Computed values

Crystal; Symmetry; Theory; ω_max [1/cm]; Phonon band centre [1/cm]; Debye temperature from the first moment of the phonon density of states [K]; Width of the largest phonon bandgap [1/cm]; Zero-point energy [meV/atom]; Specific heat c_v at 298 K [J g⁻¹ K⁻¹]
YAlIrO₆; #163; r²SCAN; 757; 398; 764; 41; 74.1; 0.402